At the r2SCAN+rVV10 level, the reaction SnH4(g) + H* → SnH3* + H2(g) (exchange with a surface group; the molecule's Sn atom gives one of its own H atoms to the leaving group, and takes the surface's) at a surface Si atom on H-covered Si(111) (1.15 nm² cell) (remark: not checked against measurements) shows an E_ads before reaction (negative = bound) of -0.15 eV, a ΔE_rxn (separated reactants → separated products) of -0.50 eV, an E(adsorbed products before desorption) − E(separated reactants) of -0.50 eV and a desorption energy E_des of the gaseous product of 0.00 eV.